{"formula": "MgZnO (Mg fraction 0.3125)/Mg0.375Cd0.0625Zn0.5625O heterojunction on a (0001) ZnO substrate", "xc": "HSE06 + spin-orbit coupling", "electron barrier from the first layer into the second [eV]": -0.109, "calculated first layer's gap [eV]": 3.149, "calculated second layer's gap [eV]": 3.101}
{"formula": "AlAsSb (Sb fraction 0.6875)/In0.5625Ga0.4375As0.75Sb0.25 heterojunction on a (001) In0.5625Al0.4375As substrate", "xc": "HSE06 + spin-orbit coupling", "electron barrier from the first layer into the second [eV]": -0.827, "hole barrier from the first layer into the second [eV]": -0.157, "calculated first layer's gap [eV]": 1.352, "calculated second layer's gap [eV]": 0.368}
{"formula": "In0.1875Al0.8125P/In0.375Al0.625P on GaAs(001)", "xc": "HSE06 + spin-orbit coupling", "electron barrier from the first layer into the second [eV]": 0.154, "hole barrier from the first layer into the second [eV]": -0.052, "calculated first layer's gap [eV]": 2.039, "calculated second layer's gap [eV]": 2.141}
{"formula": "Ba0.5Sr0.5Sn0.25Ti0.75O3/Ca0.5Pb0.5SnO3 on Ba0.5Sr0.5Sn0.25Ti0.75O3(001)", "xc": "a dielectric-dependent hybrid + spin-orbit coupling", "remark": "this method failed a lab check: barrier for electrons", "electron barrier from the first layer into the second [eV]": 0.567}
{"formula": "AgNbO3/Sr0.5Ca0.5HfO3 heterojunction on a (001) CaZrO3 substrate", "xc": "a dielectric-dependent hybrid + spin-orbit coupling", "remark": "this method failed a lab check: barrier for electrons", "electron barrier from the first layer into the second [eV]": 2.977}
{"formula": "Ba0.5Pb0.5TiO3/Sr0.5Ca0.5Zr0.25Sn0.75O3 heterojunction on a (001) Ba0.5Pb0.5TiO3 substrate", "xc": "a dielectric-dependent hybrid + spin-orbit coupling", "remark": "this method failed a lab check: barrier for electrons", "electron barrier from the first layer into the second [eV]": 1.528}
{"formula": "InAlP (In fraction 0.6875)/InGaAs (In fraction 0.375) heterojunction on a (110) InP substrate", "xc": "HSE06 + spin-orbit coupling", "electron barrier from the first layer into the second [eV]": -0.584, "hole barrier from the first layer into the second [eV]": -0.553, "calculated first layer's gap [eV]": 1.712, "calculated second layer's gap [eV]": 0.575}
{"formula": "InAs/GaSb heterojunction on a (001) In0.9375Al0.0625As substrate", "xc": "HSE06 + spin-orbit coupling", "electron barrier from the first layer into the second [eV]": 0.934, "hole barrier from the first layer into the second [eV]": -0.599, "calculated first layer's gap [eV]": 0.303, "calculated second layer's gap [eV]": 0.638, "measured": "the interface of GaSb with InAs: conduction band offset = 0.92 eV (in size), valence band offset = 0.51 eV (GaSb's edge is the higher, broken-gap lineup; from measured gap break plus InAs gap)"}
{"formula": "Al0.5Ga0.5As0.6875Sb0.3125/Al0.4375Ga0.5625As0.4375Sb0.5625 on InP(001)", "xc": "HSE06 + spin-orbit coupling", "electron barrier from the first layer into the second [eV]": 0.120, "hole barrier from the first layer into the second [eV]": -0.169, "calculated first layer's gap [eV]": 1.333, "calculated second layer's gap [eV]": 1.284}
{"formula": "KNb0.75Sb0.25O3/KTaO3 on KNb0.75Sb0.25O3(001)", "xc": "a dielectric-dependent hybrid + spin-orbit coupling", "remark": "this method failed a lab check: barrier for electrons", "electron barrier from the first layer into the second [eV]": 0.576}
{"formula": "HgZnS (Hg fraction 0.5)/AlGaAs (Al fraction 0.25) heterojunction on a (110) Ge substrate", "xc": "HSE06 + spin-orbit coupling", "remark": "this method failed a lab check: barrier for electrons", "electron barrier from the first layer into the second [eV]": 0.957}
{"formula": "AlGaSb (Al fraction 0.6875)/MgSTe (Te fraction 0.4375) heterojunction on a (110) Al0.6875Ga0.3125Sb substrate", "xc": "HSE06 + spin-orbit coupling", "remark": "this method failed a lab check: barrier for electrons", "electron barrier from the first layer into the second [eV]": -0.284}
{"formula": "GeSn (Sn fraction 0.09375)/GaAs0.4375P0.4375Sb0.125 heterojunction on a (110) GaAs substrate", "xc": "HSE06 + spin-orbit coupling", "remark": "this method failed a lab check: barrier for electrons", "electron barrier from the first layer into the second [eV]": 0.334}
{"formula": "SrZr0.5Sn0.5O3/Sr0.5Pb0.5Hf0.75Ti0.25O3 heterojunction on a (001) KTaO3 substrate", "xc": "a dielectric-dependent hybrid + spin-orbit coupling", "remark": "this method failed a lab check: barrier for electrons", "electron barrier from the first layer into the second [eV]": -1.568}
{"formula": "InAs0.625Sb0.375/InAs0.8125Sb0.1875 on InAs(001)", "xc": "HSE06 + spin-orbit coupling", "remark": "a layer has next to no gap", "electron barrier from the first layer into the second [eV]": -0.107, "hole barrier from the first layer into the second [eV]": 0.197, "calculated first layer's gap [eV]": 0.022, "calculated second layer's gap [eV]": 0.112}
{"formula": "In0.25Ga0.75As/InAs0.3125P0.6875 on InP(110)", "xc": "HSE06 + spin-orbit coupling", "electron barrier from the first layer into the second [eV]": 0.224, "hole barrier from the first layer into the second [eV]": 0.287, "calculated first layer's gap [eV]": 0.532, "calculated second layer's gap [eV]": 1.043}
{"formula": "GaAs0.1875Sb0.8125/Al0.4375Ga0.5625As0.0625Sb0.9375 on InP(001)", "xc": "HSE06 + spin-orbit coupling", "electron barrier from the first layer into the second [eV]": 0.214, "hole barrier from the first layer into the second [eV]": 0.089, "calculated first layer's gap [eV]": 0.630, "calculated second layer's gap [eV]": 0.933}
{"formula": "AlAs/Al0.1875Ga0.8125As on GaAs(001)", "xc": "HSE06 + spin-orbit coupling", "electron barrier from the first layer into the second [eV]": 0.042, "hole barrier from the first layer into the second [eV]": -0.479, "calculated first layer's gap [eV]": 1.971, "calculated second layer's gap [eV]": 1.534}
{"formula": "AlSb/In0.625Al0.375As0.8125Sb0.1875 heterojunction on a (110) InAs substrate", "xc": "HSE06 + spin-orbit coupling", "electron barrier from the first layer into the second [eV]": -0.909, "hole barrier from the first layer into the second [eV]": 0.231, "calculated first layer's gap [eV]": 1.362, "calculated second layer's gap [eV]": 0.684}
{"formula": "La0.5Y0.5ScO3/Na0.5Ag0.5NbO3 on Na0.5Ag0.5NbO3(001)", "xc": "a dielectric-dependent hybrid + spin-orbit coupling", "remark": "this method failed a lab check: barrier for electrons", "electron barrier from the first layer into the second [eV]": -3.272}
{"formula": "ZnSeTe (Te fraction 0.75)/ZnSTe (Te fraction 0.875) heterojunction on a (001) GaSb substrate", "xc": "HSE06 + spin-orbit coupling", "electron barrier from the first layer into the second [eV]": 0.145, "hole barrier from the first layer into the second [eV]": -0.060, "calculated first layer's gap [eV]": 1.722, "calculated second layer's gap [eV]": 1.807}
{"formula": "MgSe/Hg0.625Mg0.375S0.75Te0.25 heterojunction on a (110) InP substrate", "xc": "HSE06 + spin-orbit coupling", "electron barrier from the first layer into the second [eV]": -1.484, "hole barrier from the first layer into the second [eV]": -1.116, "calculated first layer's gap [eV]": 3.533, "calculated second layer's gap [eV]": 0.934}
{"formula": "GaP/GaAs0.125P0.75Sb0.125 heterojunction on a (001) GaP substrate", "xc": "HSE06 + spin-orbit coupling", "electron barrier from the first layer into the second [eV]": -0.107, "hole barrier from the first layer into the second [eV]": -0.549, "calculated first layer's gap [eV]": 2.218, "calculated second layer's gap [eV]": 1.562}
{"formula": "AlGaN (Al fraction 0.6875)/AlGaN (Al fraction 0.9375) heterojunction on a (0001) AlN substrate", "xc": "HSE06 + spin-orbit coupling", "electron barrier from the first layer into the second [eV]": 0.425, "calculated first layer's gap [eV]": 4.797, "calculated second layer's gap [eV]": 5.474}
{"formula": "In0.5625Al0.0625Ga0.375P/AlGaAs (Al fraction 0.8125) heterojunction on a (001) Al0.125Ga0.875As substrate", "xc": "HSE06 + spin-orbit coupling", "electron barrier from the first layer into the second [eV]": 0.094, "hole barrier from the first layer into the second [eV]": -0.035, "calculated first layer's gap [eV]": 1.911, "calculated second layer's gap [eV]": 1.970}
{"formula": "Hg0.1875Zn0.6875Cd0.125Se/CdMgS (Cd fraction 0.125) heterojunction on a (001) ZnSe0.9375Te0.0625 substrate", "xc": "HSE06 + spin-orbit coupling", "electron barrier from the first layer into the second [eV]": 0.945, "hole barrier from the first layer into the second [eV]": 1.595, "calculated first layer's gap [eV]": 1.515, "calculated second layer's gap [eV]": 4.055}
{"formula": "Si0.875Sn0.125/Si0.65625Ge0.34375 on Si(001)", "xc": "HSE06 + spin-orbit coupling", "electron barrier from the first layer into the second [eV]": 0.142, "hole barrier from the first layer into the second [eV]": 0.133, "calculated first layer's gap [eV]": 0.600, "calculated second layer's gap [eV]": 0.875}
{"formula": "Ba0.5Pb0.5ZrO3/BaZrO3 heterojunction on a (001) Ba0.5Pb0.5ZrO3 substrate", "xc": "a dielectric-dependent hybrid + spin-orbit coupling", "remark": "this method failed a lab check: barrier for electrons", "electron barrier from the first layer into the second [eV]": 0.143}
{"formula": "In0.875Ga0.125As0.8125Sb0.1875/Al0.625Ga0.375Sb on Al0.625Ga0.375Sb(001)", "xc": "HSE06 + spin-orbit coupling", "electron barrier from the first layer into the second [eV]": 1.340, "hole barrier from the first layer into the second [eV]": -0.139, "calculated first layer's gap [eV]": 0.109, "calculated second layer's gap [eV]": 1.310}
{"formula": "CaHfO3/LaGa0.75In0.25O3 on SrTiO3(001)", "xc": "a dielectric-dependent hybrid + spin-orbit coupling", "remark": "this method failed a lab check: barrier for electrons", "electron barrier from the first layer into the second [eV]": -0.695}
{"formula": "LaAlO3/SrGeO3 heterojunction on a (001) LaAlO3 substrate", "xc": "a dielectric-dependent hybrid + spin-orbit coupling", "remark": "this method failed a lab check: barrier for electrons", "electron barrier from the first layer into the second [eV]": -3.118}
{"formula": "SiGe (Ge fraction 0.75)/SiGe (Ge fraction 0.90625) heterojunction on a (001) Si0.25Ge0.75 substrate", "xc": "HSE06 + spin-orbit coupling", "electron barrier from the first layer into the second [eV]": 0.040, "hole barrier from the first layer into the second [eV]": -0.158, "calculated first layer's gap [eV]": 0.925, "calculated second layer's gap [eV]": 0.806}